First-principles data

Formula, Symmetry, System, Theory, Remark, Result
Y₄TaN₅(101), I4, "terminated by half a layer of N, with Y beneath", r²SCAN, -, work function 2.60 eV
dibarium nitride, P-3m1, -, r2SCAN+rVV10, -, layer strain upon isolation from the bulk -1.1 %; bulk interlayer spacing 7.59 angstrom; closest interlayer contact distance 5.14 angstrom
SrLaCuSe3, Cmcm, "(001) surface, ending in half a plane of SrCuSe over Se, from the bulk band edges", HSE06, -, electron affinity (EA) 3.60 eV
Ti₂ZnC MAX phase(0001), -, "Ti-terminated, with C beneath and, on the other side, Zn-terminated, with Ti beneath", r²SCAN, -, average surface energy 1.80 J m⁻²; directionally averaged mean tensile surface stress f 0.8 N/m
Ni3P, Cmcm, "(112) surface, ending in NiP over 2 Ni", r²SCAN, -, surface energy per unit area 1.77 J m⁻²
Pd2Te3, R-3m, -, r2SCAN+rVV10, -, layer strain upon isolation from the bulk -4.8 %; bulk interlayer spacing 8.36 angstrom; closest interlayer contact distance 3.30 angstrom
silicon monotelluride(010), Cmc2₁, "Te-terminated, with Si beneath, from the bulk band edges", r2SCAN+rVV10, -, electron affinity (EA) 4.03 eV
InAs0.756Sb0.244, F-43m, random alloy, HSE06, -, theoretical band gap with SOC 0.16 eV; theoretical band-gap bowing 0.63 eV
InTa(PO₄)₂(SO₄), Cc, tin replacing indium, r2SCAN with HSE06 band edges, -, (0/+) donor level above the valence band 3.59 eV; (0/+) donor level below the conduction band 1.46 eV
alpha-quartz germanium dioxide, P3₁21, complex formed by silicon replacing germanium and fluorine replacing oxygen, HSE06, -, E_b (positive means attraction) for (F(O)–Si(Ge))⁺ from F(O)⁺ + Si(Ge)⁰ 0.08 eV
InSbS, C2/m, "(40-1) surface, ending in Sb over In", r2SCAN+rVV10, -, surface energy per unit area 0.35 J m⁻²
Zn₂SnSiP₄, I-4, "gadolinium replacing zinc, 2c site (0, 0.5, 0.25), most favorable growth conditions for this defect", r2SCAN with HSE06 band edges, further charges may be stable, formation energy at the VBM for charge state 0 2.79 eV; formation energy at the VBM for charge state -1 4.58 eV; formation energy at the VBM for charge state -2 7.13 eV
W₂As₃(100), C2/m, "As-terminated, with As, As and W beneath", r²SCAN, -, "As surface-atom displacement along the outward normal, referenced to the slab center 0.14 angstrom"
Nb₅Si₃B(0001), P6₃/mcm, "Nb₂B-terminated, with Nb₃Si₃ beneath", r²SCAN, -, work function 3.12 eV
mullite-type Bi₂Al₄O₉, -, vacancy on the bismuth sublattice, r2SCAN with HSE06 band edges, -, (3-/2-) triple acceptor level above the valence band 2.15 eV; (3-/2-) triple acceptor level below the conduction band 1.94 eV
SrTi4O8, P-1, "(001) surface, ending in half a plane of Sr over 3 O", r2SCAN+U, "The ionisation energy lies outside the usual range, so it may be wrong", sphere-integrated magnetic moment of the topmost titanium atoms 0.01 μ_B